Calculated properties

- gaseous MoCl(NCMe), name: (acetonitrile)chloromolybdenum: B2GP-PLYP-D3(BJ)//ωB97X-D3(BJ) (remark: not checked against measurements) E(neutral) − E(anion) at the rearranged anion geometry 1.88 eV
- gaseous Ni(CO)2(NCMe), name: (acetonitrile)dicarbonylnickel: CCSD(T)//ωB97X-D3(BJ) (remark: not checked against measurements; spin-contaminated) first VDE of the corresponding monoanion 0.46 eV